When Sr9Y2O12 [P-3m1] is calculated with r2SCAN+rVV10, the total magnetic moment per atom is 0.00 Bohr magnetons per atom.
When Lu2Hf5N8 [I4/mmm] is calculated with r2SCAN, the total magnetic moment per atom is 0.00 Bohr magnetons per atom.
When LiInGaAsTe2 [Imm2] is calculated with r2SCAN+rVV10, the total magnetic moment per atom is 0.00 Bohr magnetons per atom.
When Ag2NiTeO6 [R3] is calculated with r2SCAN+U, the total magnetic moment per atom is 0.00 Bohr magnetons per atom.
When KScMo3O8 [P63mc] is calculated with r2SCAN+U, the total magnetic moment per atom is 0.00 Bohr magnetons per atom.
When CsSH [I4/m] is calculated with r2SCAN, the total magnetic moment per atom is 0.00 Bohr magnetons per atom.
When Na2CrF4 [P21/c] is calculated with r2SCAN+U (remark: the magnetic order is undecided), the total magnetic moment per atom is 0.57 Bohr magnetons per atom.
When Sr2LaAl2NbO9 [P-3m1] is calculated with HSE06, the total magnetic moment per atom is 0.00 Bohr magnetons per atom.
When Fe3N (P6322) is measured, the saturation moment per atom is 1.51 μB (average per Fe atom). We ran r2SCAN on Fe3N [I41/amd] (remark: the magnetic order is undecided) and found that its total magnetic moment per atom is 0.00 Bohr magnetons per atom.
We ran r2SCAN+rVV10 on CaBi2O4 [C2/m] and found that its total magnetic moment per atom is 0.00 Bohr magnetons per atom.
When K2Ag2Au [Immm] is calculated with r2SCAN+rVV10, the total magnetic moment per atom is 0.00 Bohr magnetons per atom.
When Ta18Pt2AlSb3 [P-3] is calculated with r2SCAN+rVV10, the total magnetic moment per atom is 0.00 Bohr magnetons per atom.
We ran r2SCAN on NiRh3Be16Al4 [P-43m] and found that its total magnetic moment per atom is 0.00 Bohr magnetons per atom.
When Si3(BO3)4 [F-43c] is calculated with r2SCAN+rVV10, the total magnetic moment per atom is 0.00 Bohr magnetons per atom.
When Sn4Bi3 [I-43d] is calculated with r2SCAN+rVV10, the total magnetic moment per atom is 0.00 Bohr magnetons per atom.
When Be3CoS4 [Pmn21] is calculated with r2SCAN, the total magnetic moment per atom is 0.00 Bohr magnetons per atom.